Simulation summary

LAK on r²SCAN geometries predicts that wurtzite CdS (P63mc) with Cl on 2.78% of the S sites (5.5×10²⁰ cm⁻³) (periodic array of neutral dopants, at the undoped r2SCAN+rVV10 lattice, no spin-orbit coupling) (remark: the same calculation in HSE06 missed its lab check) has a calculated band gap change of the undoped host at the same electron concentration in a jellium background of 0.000 eV, a blue shift of the absorption edge of the undoped host at the same electron concentration in jellium of 1.026 eV, an electron optical mass in the jellium-doped pure host at equal carrier density of 0.382 m_0 and an unscreened Drude plasma energy with the dopants replaced by jellium at the same free-electron density of 1.41 eV. optB86b-vdW on r²SCAN geometries gives vacancy-mediated Sb diffusion in titanium disilicide (Cmcm, #63) (on Si's site, paired with a vacancy of Si, axes a < c < b) (remark: not checked against measurements) a solute–vacancy binding energy (positive = attractive) of 0.77 eV. B2GP-PLYP-D3(BJ)//ωB97X-D3(BJ) gives the gas-phase dissociative ionization e⁻ + Cu(hfac)2 → Cu(hfac) + hfac⁺ (rearranged) + 2 e⁻ (hfac: hexafluoroacetylacetonato) (remark: not checked against measurements) a thermochemical threshold at 0 K of 12.80 eV. r²SCAN molecular dynamics predicts that the recoil ejection of AlO from the surface of O-modified Al(110) (4.4 O nm⁻² added to the bare surface) (kick along the outward normal to the group AlO as a whole with ligands that it shared with its neighbours, which has 1 Al-Al, 3 Al-O and 1 O-Al bonds to the surface and whose Al lies 0.94 Å below the highest atom, 0.90 nm² cell at 0 K, one trajectory after a recoil of 11.85 eV, the departing fragment being the kicked atoms with any ligands that hung on them, less any that have broken away) has a restoring force on the departing fragment at 108.25 fs of 1.64 eV/Å, a restoring force on the departing fragment at 178.38 fs of -4.97 eV/Å, a restoring force on the departing fragment at 206.05 fs of 1.84 eV/Å, a restoring force on the departing fragment at 235.59 fs of -6.24 eV/Å and a restoring force on the departing fragment at 259.22 fs of 3.51 eV/Å. r²SCAN gives Au solute in iridium monosilicide (Pnma, #62) (rich limits set by the pure elements or spontaneous vacancies, ignoring other compounds) (remark: not checked against measurements) an Ir-rich equilibrium activation enthalpy of interstitial diffusion, with its most stable site as the zero of energy of 3.18 eV and a Si-rich equilibrium activation enthalpy of interstitial diffusion, with its most stable site as the zero of energy of 4.64 eV. r²SCAN gives an O atom (bonded to 2 In and 2 Zn; 3.24 Å from the defect) at an O vacancy holding one H (charge +1; as H on metal; the missing O was bonded to 2 In and 2 Zn; nearest metals In at 1.9 Å, Zn at 2.0 Å, Zn at 2.2 Å, In at 3.0 Å and Ga at 3.0 Å) in amorphous In-Ga-Zn oxide (In:Ga:Zn = 1:1:4) (remark: such values missed their lab check; a learned potential made the glass) a ¹⁷O quadrupolar coupling constant C_Q of -2.36 MHz and an EFG asymmetry parameter η of 0.17. ωB97X-D3(BJ) predicts that the homogeneous gas-phase protolytic reaction between SiH₂ClOCH₃ and CH₃OH producing SiH₂(OCH₃)₂ and HCl has a Si-O distance (new bond, first product) of 1.64 angstrom, a Mayer bond order of the new Si-O bond in the first product of 1.16, a Hirshfeld charge of Si in the first product of 0.44 e, a d(H–Cl) of the new bond in the second product of 1.28 angstrom and a H–Cl Mayer bond order in the second product (new bond) of 0.99. r²SCAN predicts that an In atom (bonded to 5 O and 1 H; to 5 O without the defect; 1.55 Å from the defect) at an O vacancy holding one H (charge +1; as H on metal; the missing O was bonded to 1 In and 2 Ga; nearest metals In at 1.6 Å, Ga at 1.9 Å, Ga at 3.2 Å, In at 3.2 Å and Ga at 3.3 Å) in amorphous In-Ga-O with In:Ga = 2:1 (remark: not checked against measurements; a learned potential made the glass; includes a lasting rearrangement of the glass; without the cell's charged background, about 0.2 eV higher per unit of positive charge; with the core hole its sign may differ) has an initial-state In 1s core-level shift (CLS) from the mean In binding energy in the defect-free film of 0.74 eV and an initial-state In 1s core-level binding energy shift relative to the same atom in the defect-free structure of 0.36 eV. r²SCAN on HSE06 geometries gives the O-C pair (O_C–C_Si) in 4H-silicon carbide (P6₃mc, #186) (4H polytype, charge +1, spin 1/2, on the hexagonal site of C and the quasi-cubic site of Si, about Cs symmetry, nucleus: C with 4 Si at 1.88 to 1.90 Å, 4.42 Å from the atom with the most spin) an integrated spin magnetization in the atom's Voronoi volume of 0.018 electrons. r²SCAN+rVV10 predicts that the etch step (*Ge)SiH2Cl + HF(g) + H2O(g) → *GeH + H2O(g) + SiH2ClF(g) (HF breaking the last Si-Ge back bond, with H2O as the proton's relay) on Ge(111) surface with each topmost Ge atom bonded to one H atom (1.25 nm² cell) (remark: not checked against measurements) has a simultaneous adsorption energy of both reactant molecules (below zero when bound) of -0.82 eV, a reaction energy from separated reactants to separated products of -0.96 eV, a reaction energy before product desorption (relative to isolated reactants) of -1.40 eV and a total desorption energy of the two gaseous products of 0.44 eV. r²SCAN+rVV10 gives the band of the symmetric C-H stretch of CH3 bonded to Si (one mode per cell) at the reacting site before the step Cl* + SiMe3* → SiMe3Cl (earlier: SiMe3Cl dissociates at its bond to Cl) on adsorbate-free Ru(0001) (1.0 nm² cell) (remark: not checked against measurements) an IR intensity per cell with the field normal to the surface of 9.8 km/mol. r²SCAN molecular dynamics gives one impact of a neutral 25 eV Ar atom on hydroxylated monoclinic HfO₂ (1̄11) with terminal and bridging OH densities of 2.3 and 2.3 nm⁻², after substitution of Cl for OH at 4.6 nm⁻² (incident along the normal, aimed at a point 0.1 Å from the highest Hf atom, on a line that passes 1.97 Å from Cl 1.2 Å above the top and 0.10 Å from Hf 0.3 Å below the top, slab at 0 K, depths below the host's highest atom, negative above it) (remark: one trajectory, not a mean) a depth coordinate of the projectile at time 36.3 fs of -1.24 angstrom, a depth coordinate of the projectile at time 47.8 fs of -1.82 angstrom, a depth coordinate of the projectile at time 57 fs of -2.39 angstrom, a depth coordinate of the projectile at time 66 fs of -2.97 angstrom and a depth coordinate of the projectile at time 75.1 fs of -3.54 angstrom.